DFT results

Q: What does rev-vdW-DF2 give for the tin magnesium telluride SnMgTe₂ [#187] (external pressure of 2 GPa)?
A: The change in volume is -8.204 %.

Q: What does LDA give for Cu2NI [I-4m2] (at 6 GPa)?
A: The change in volume is -5.663 %.